Simulation summary

## CsLiCd3O4 (Cm)
r²SCAN results
distance to the next valence band: 0.00 eV

## K2NaNpO5 (Immm), Mössbauer signal from 237Np nuclei
r²SCAN results
isomer shift against NpAl2 (Np): -83 mm/s
quadrupole coupling (Np): -103.13 mm/s
field gradient Vzz (Np): -52.7 ×10²¹ V/m²
field gradient's asymmetry (Np): 0.09

## ordered Rb1.5K0.5AgAs (Pm)
r²SCAN+rVV10 results
volume: 31 Å³/atom

## MnHf4(PO4)6 (R-3)
r²SCAN+U results
electron mass (in the ab plane): 28 m_e
electron mass (along c): 9.8 m_e